a-InGaZnO4 (cooling rate 3 K/ps), Zn atom (bonded to 6 O at 2.04 to 2.46 Å), non-defective cell, melt-quench realization 8 | LAK on r2SCAN geometries (remark: such values missed their lab check; a learned potential made the glass) | nuclear quadrupole coupling constant C_Q of ⁶⁷Zn -13.3 MHz